Q: What does r²SCAN+rVV10 give for the etch step (*O)2Si(CH3)2 + HF(g) → (*O)SiF(CH3)2 + *OH (HF breaking the Si-O back bond) on amorphous SiO2 with 4.1 Si-CH3 per nm² (at the Si that starts bonded to O at 1.64, O at 1.65, C at 1.84 and C at 1.85 Å, whose 1.65 Å bond breaks, 1.45 nm² cell) (remark: one patch of a glass that a learned potential made; one site of one small amorphous model)?
A: The highest occupied level of the slab relative to the vacuum level before reaction is -7.25 eV, the LUMO level of the slab before the etch step (E_vac = 0) is -1.11 eV and the dipole change Δμ per cell along the outward surface normal (TS minus starting surface) is 0.13 e Å.

Task: estimate the r²SCAN+rVV10 result for the reaction O-H* + AlCl3 → O-AlCl2* + HCl (first ligand exchange) on Si(100)-2×1 surface with one OH and one H per dimer and all OH groups aligned on one side of the row (simulation cell of area 1.18 nm²) (remark: its k-points omit Γ, so the gap may be too wide).
Answer: highest occupied level of the slab relative to the vacuum level before the reaction -4.94 eV, vacuum-aligned lowest empty level of the slab before the surface reaction -3.39 eV and highest occupied level of the slab relative to the vacuum level after the reaction and removal of any gaseous product -5.84 eV

Task: estimate the r²SCAN+rVV10 result for the etch step (*N)3Si(NH2) + HF(g) + HF(g) → (*N)3SiF + HF(g) + NH3(g) (HF replacing NH2, with a second HF as the proton's relay) on amorphous Si3N4 substrate covered with NH2 at 4.3 per nm² and NH at 4.3 per nm² (at the Si atom initially coordinated to four N atoms at 1.72, 1.75, 1.77 and 1.77 Å, breaking the 1.72 Å bond, 1.16 nm² supercell) (remark: its edge-sharing tetrahedra may be unusually reactive; one patch of a glass that a learned potential made; one site of one small amorphous model; the surface is metastable, as it has a lower form).
Answer: highest occupied energy level of the slab relative to vacuum after the reaction step and removal of any gaseous product -4.72 eV, lowest unoccupied energy level of the slab relative to vacuum after the reaction step and removal of any gaseous product -0.85 eV and shift in the out-of-plane dipole per cell relative to the pre-step surface (positive toward vacuum, after reaction and loss of any volatile product) -0.14 e Å